Formula & System & Functional & Remark & Result \\
\hline
amorphous Si3N4 with 4.3×10¹⁴ cm⁻² NH2 and 4.3×10¹⁴ cm⁻² NH & reaction Ru(tmm)(CO)3 → Ru(tmm)(CO)2* + CO (Ru(tmm)(CO)3 = tricarbonyl(trimethylenemethane)ruthenium) at a full inhibitor layer of HCOOH (bound by HCOOH + NH2* → CHO2* + NH3; 4.3 per nm²), A = 1.16 nm² per cell & r2SCAN+rVV10 & an unconfirmed saddle; one patch of a glass that a learned potential made; the slab has a lower form & reacting Ru-N distance at the transition state 2.83 Å; reacting Ru-C distance at the transition state 2.73 Å \\
Ru (0001), bare & reaction Ru(EtCp)(NC4H4) → Ru(EtCp)* + NC4H4* (Ru(EtCp)(NC4H4) = (ethylcyclopentadienyl)(pyrrolyl)ruthenium) at a full inhibitor layer of butanethiol (bound by BuSH → C4H9S* + ½ H2; 5.7 per nm²), less one molecule per cell,, A = 1.57 nm² per cell & r2SCAN+rVV10 & an unconfirmed saddle; the inhibitors move aside, over an unknown barrier & reacting Ru-N distance at the transition state 2.32 Å; reacting Ru-C distance at the transition state (shortest of 5) 2.22 Å; reacting Ru-C distance at the transition state (longest of 5) 3.90 Å; reacting Ru-Ru distance at the transition state 3.43 Å \\